According to r²SCAN+rVV10, a film of Fm$\bar{3}$m AcH$_2$ (110) on P$\bar{3}$m1 MgAl$_2$C$_2$ (0001) has a shortest nearest-neighbour distance across the interface of 1.86 Å and an interfacial dipole energy of -1.15 eV.